formula	space group	case	functional	remark	result
cubic ordered ZnSe0.25S0.75	P-43m, #215	bromine atom occupying a selenium lattice site, an ordered alloy	DD-RSH-CAM	this method missed its lab check	most positive stable charge state 1 e; lowest stable charge state 0.00 e
anatase TiO2	I41/amd	Ce on Ti's site	HSE06	a charge may not be stable; the carriers may be the host's own; a further charge may be stable; not checked against measurements	most positive stable charge state 3 e
cristobalite-like GeSe2	I-42d	interstitial Ni	r²SCAN+rVV10 with HSE06 band edges	a lower state may be missing; a charge may not be stable; a further charge may be stable	most positive stable charge state 2 e
cubic ordered Ga0.25Al0.75P	P-43m, #215	interstitial fluorine atom, an ordered alloy	r²SCAN with HSE06 band edges	a lower state may be missing	most positive stable charge state 1 e; lowest stable charge state -1 e
Al2SbAs	P-4m2	F on Sb's site, an ordered alloy	r²SCAN+rVV10 with HSE06 band edges	a charge may not be stable	most positive stable charge state 2 e; lowest stable charge state 0.00 e
luzonite-type Ga0.75Al0.25As	-	interstitial gold atom, an ordered alloy	DD-RSH-CAM	a lower state may be missing; this method missed its lab check	most positive stable charge state 1 e; lowest stable charge state -1 e
tetragonal ordered Ga0.5Al0.5Sb	P-4m2, #115	nitrogen atom occupying an antimony lattice site, an ordered alloy	DD-RSH-CAM	-	most positive stable charge state 0.00 e
cubic ordered In0.25Al0.75As	P-43m, #215	interstitial zinc atom, an ordered alloy	r²SCAN with HSE06 band edges	a further charge may be stable; a lower state may be missing	most positive stable charge state 2 e; lowest stable charge state 0.00 e
monoclinic ordered In0.125Al0.875N	Cm, #8	sodium atom occupying an aluminum lattice site, an ordered alloy, on the 2a site with 4 N neighbours at a mean 1.91 Å	HSE06	a further charge may be stable	most positive stable charge state 1 e; lowest stable charge state -2 e
Bi3SbTe6	R-3m	interstitial H, an ordered alloy	DD-RSH-CAM	a lower state may be missing; this method missed its lab check	most positive stable charge state 1 e; lowest stable charge state -1 e
germanium	-	substitutional lithium atom	DD-RSH-CAM	a further charge may be stable; this method missed its lab check	most positive stable charge state 0.00 e
orthorhombic silicon carbodiimide nitride	Aea2, #41	rhenium atom occupying a carbon lattice site	r²SCAN with HSE06 band edges	the carriers may be the host's own; a charge may not be stable	most positive stable charge state 3 e; lowest stable charge state -3 e
Mg3CdTe4	P-43m	Sb on Mg's site, an ordered alloy	DD-RSH-CAM	a charge may not be stable	most positive stable charge state 3 e; lowest stable charge state -2 e
tetragonal germanium oxide	-	calcium atom occupying a germanium lattice site	r²SCAN with HSE06 band edges	a further charge may be stable	most positive stable charge state 0.00 e; lowest stable charge state -2 e
cubic ordered Mg0.25Zn0.75Se	P-43m, #215	interstitial fluorine atom, an ordered alloy	HSE06	a lower state may be missing; this method missed its lab check	most positive stable charge state 1 e; lowest stable charge state -1 e
BN	F-43m	Rh on B's site	HSE06	-	most positive stable charge state 2 e; lowest stable charge state -2 e
cubic ordered In0.25Al0.75P	P-43m, #215	interstitial molybdenum atom, an ordered alloy	DD-RSH-CAM	a lower state may be missing; a further charge may be stable; a charge may not be stable; this method missed its lab check	most positive stable charge state 3 e
C-type lanthanum(III) oxide	-	phosphorus atom occupying a lanthanum lattice site, on the 8a site with 6 O neighbours at a mean 2.45 Å	r²SCAN with HSE06 band edges	a further charge may be stable	most positive stable charge state 2 e; lowest stable charge state 0.00 e
cubic ordered AlSb0.125As0.875	F-43m, #216	palladium atom occupying an aluminum lattice site, an ordered alloy, on the 16e site with 3 As + 1 Sb neighbours at a mean 2.49 Å	r²SCAN with HSE06 band edges	-	most positive stable charge state 1 e
tetragonal BaTiO3	P4mm	interstitial K	DD-RSH-CAM	the perfect host is probably unstable at 0 K; a lower state may be missing; this method missed its lab check	most positive stable charge state 1 e; lowest stable charge state 0.00 e
cubic ordered Mg0.125Zn0.875Se	F-43m, #216	phosphorus atom occupying a selenium lattice site, an ordered alloy, on the 16e site with 3 Zn + 1 Mg neighbours at a mean 2.47 Å	HSE06	a lower state may be missing; a further charge may be stable; not checked against measurements	most positive stable charge state 1 e; lowest stable charge state -1 e
cubic ordered Ga0.875Al0.125As	F-43m, #216	copper atom occupying an aluminum lattice site, an ordered alloy	DD-RSH-CAM	a further charge may be stable; this method missed its lab check	most positive stable charge state 0.00 e; lowest stable charge state -2 e
triclinic ordered GeSe0.25S0.75	P-1, #2	carbon atom occupying a sulfur lattice site, an ordered alloy, on the 2i site with 3 Ge neighbours at a mean 2.43 Å	HSE06	a charge may not be stable; a further charge may be stable	most positive stable charge state 4 e
normal spinel magnesium aluminum oxide	-	titanium atom occupying an aluminum lattice site	HSE06	this method missed its lab check	most positive stable charge state 1 e; lowest stable charge state -1 e
cadmium(II) telluride	-	rhodium atom occupying a cadmium lattice site	r²SCAN+rVV10 with HSE06 band edges	a charge may not be stable	most positive stable charge state 2 e
tetragonal ordered Mg0.5Zn0.5Se	P-4m2, #115	iron atom occupying a magnesium lattice site, an ordered alloy	r²SCAN+rVV10 with HSE06 band edges	this method missed its lab check	most positive stable charge state 1 e
tetragonal ordered In0.5Al0.5P	P-4m2, #115	rhodium atom occupying an aluminum lattice site	HSE06	a charge may not be stable	most positive stable charge state 2 e
cubic perovskite strontium titanium oxide	-	lead atom occupying a titanium lattice site	r²SCAN with HSE06 band edges	a charge may not be stable	most positive stable charge state 0.00 e; lowest stable charge state -2 e
stibnite antimony(III) sulfide	-	erbium atom occupying an antimony lattice site, on the 4c site with 5 S neighbours at a mean 2.70 Å	DD-RSH-CAM	a lower state may be missing; a further charge may be stable	most positive stable charge state 2 e; lowest stable charge state -2 e
indium(III) antimonide	-	interstitial gold atom	r²SCAN+rVV10 with HSE06 band edges	a lower state may be missing; this method missed its lab check	most positive stable charge state 1 e; lowest stable charge state 0.00 e
cubic ordered AlSb0.75As0.25	P-43m, #215	chromium atom occupying an aluminum lattice site, an ordered alloy	DD-RSH-CAM	this method missed its lab check	most positive stable charge state 0.00 e; lowest stable charge state -1 e
monoclinic tungstic oxide	P2_1/c, #14	iridium atom occupying a tungsten lattice site	r²SCAN with HSE06 band edges	a further charge may be stable	most positive stable charge state 3 e; lowest stable charge state -3 e